{"formula": "iron aluminum vanadium silicide Fe₆Al₃VSi₂", "sg": "Cmmm", "xc": "r²SCAN", "average distance between V and its 8 nearest neighbours [angstrom]": 2.402}